DFT results

Q: What does DFT (r2SCAN) give for Ba3Ag2Ge2 (C2/m)?
A: The nearest neighbours (Ge–Ge) is 2.57 Å, the nearest neighbours (Ag–Ge) is 2.74 Å and the nearest neighbours (Ba–Ag) is 3.37 Å.

Task: estimate the DFT (r2SCAN) result for Ag₃VS₄ (#15).
Answer: calculated band gap 0.63 eV